Calculated properties

compound & symmetry & system & theory & remark & result \\
\hline
gaseous Ti(NMe2)2(OH)2 & - & name: bis(dimethylamido)dihydroxotitanium & ωB97M-V//ωB97X-D3(BJ) & - & Ti 3d contribution to the orbital occupied by the extra electron at the optimized anion geometry 86 %; O 2p contribution to the orbital occupied by the extra electron at the optimized anion geometry 4 %; weight of the relaxed anion's excess-electron orbital outside the span of the occupied free-atom shells 6 %; root-mean-square (RMS) radius of the orbital occupied by the extra electron in the geometry-optimized anion 1.2 Å \\
adsorbed HI on hydroxylated alpha-Al$_2$O$_3$(0001), 15.3 bridging OH/nm² & - & adsorbed as the whole molecule, 0.73 per square nanometre & RPBE-D3//r2SCAN+rVV10 & not checked against measurements; at best metastable, as a reacted form is lower in r2SCAN+rVV10 & adsorption energy, negative when adsorption is favourable -0.45 eV \\
RP-structured Sr$_3$Sn$_2$O$_7$ & - & unstressed polar Cmc2₁ phase, ideal Ruddlesden-Popper axes with a ≤ b & DFT (LDA) & not checked against measurements & mean interoctahedral B–X–B bond angle 157.7 degrees; max. cell-angle deviation from 90° 0.1 degrees \\
(31$\bar{4}$3) TB in hcp-Zr & - & - & r2SCAN + Landauer transport & this method missed its lab check; may depend on the cell's size & RA product 3.36 fΩ m²; ⟨R⟩, average electron reflection probability 62.8 %; Landauer conductance per unit area 0.1870 ×10¹⁵ S/m² \\
silicon carbide & P6$_3$mc & Tl substituting for Si at the (0001) triple Shockley-type stacking fault, (5,3) in Zhdanov notation,, 4H crystal, Zhdanov numbers ordered toward the Si face, Q = -1, vs. the same defect on a hexagonal bulk site on the energetically favored side of the polar fault & PBEsol on rescaled r2SCAN geometries (VASP) & not checked against measurements; uncertain by about 0.01 eV from the potential step across the fault & site energy at 0.9 Å from the fault center toward the anion face (cubic stacking) 0.127 eV; site energy at 1.6 Å from the fault center toward the cation face (hexagonal stacking) 0.052 eV \\
the gas-phase reaction Zr(NHEt)(NMe2)3 → Zr(NH2)(NMe2)3 + C2H4 & - & - & ωB97M-V//PBE0-D3(BJ) & not checked against measurements & Δ‡H at 298 K (one step) 270.8 kJ/mol; single-step Gibbs free energy barrier at 298 K and 1 bar 272 kJ/mol; single-step Gibbs free energy barrier at 500 K and 1 bar 272 kJ/mol; single-step Gibbs free energy barrier at 700 K and 1 bar 272 kJ/mol \\
wurtzite Al$_{0.67}$Sc$_{0.33}$N with Ti on 8.33% of the cation sites and C on 8.33% of the anion sites & - & zero external stress, random alloy modelled by one Al$_{28}$Sc$_{16}$Ti$_4$C$_4$N$_{44}$ SQS & r2SCAN+rVV10 & - & cell volume normalised by the number of cation sites 23.38 Å^3; ratio of lattice constants c/a 1.494; mean u parameter 0.4032 \\
reaction Al(MeCp)* → Al* + (MeCp)* on Al/Sc-terminated Al3Sc(111) & - & - & r2SCAN+rVV10//rev-vdW-DF2 & the same calculation in rev-vdW-DF2 missed its lab check; DFT didn't follow the whole path & activation energy from the adsorbed reactant 0.46 eV; transition-state energy referenced to the vapour-phase reactant -1.79 eV \\